compound  theory  remark  Kubo-Greenwood resistivity at 300 K [μΩ·cm]
amorphous W64Y36  r2SCAN  a learned potential made the glass; the alloy has partly unmixed  185
amorphous Ni₃₆W₆₄ alloy  r2SCAN  a learned potential made the glass; some cells are partly ordered  139
amorphous La50Ti50  r2SCAN  a learned potential made the glass; the alloy has partly unmixed  157
amorphous Pd₀.₄Cu₀.₂Ni₀.₂P₀.₂ alloy  r2SCAN  a learned potential made the glass  149
amorphous Zr54Cu46  r2SCAN  a learned potential made the glass  171
amorphous Cu₂₁Ir₂₆Ta₁₇Zr₃₆ alloy  r2SCAN  a learned potential made the glass  175
amorphous Zr65Cu35  r2SCAN  a learned potential made the glass  157
amorphous Al₁₈Cu₂₈Zr₅₄ alloy  r2SCAN  a learned potential made the glass  177
amorphous Ta₀.₄W₀.₄Si₀.₁C₀.₁ alloy  r2SCAN  a learned potential made the glass  176
amorphous W71Zr29  r2SCAN  a learned potential made the glass; some cells are partly ordered  146
amorphous Au₉Cu₂₁Mg₇₀ alloy  r2SCAN  a learned potential made the glass  60.1
amorphous Al75W25  r2SCAN  a learned potential made the glass; some cells are partly ordered  286
amorphous Cu₂₀Nb₁₅Ni₂₀Ti₁₅Zr₃₀ alloy  r2SCAN  a learned potential made the glass  167
amorphous Al₂₂Cu₁₅Zr₆₃ alloy  r2SCAN  a learned potential made the glass  175
amorphous Ni₅₅P₂₃Ta₁₇W₅ alloy  r2SCAN  a learned potential made the glass  189
a-Al₁₃Ir₁₃N₃₃W₄₁  r2SCAN  a learned potential made the glass  343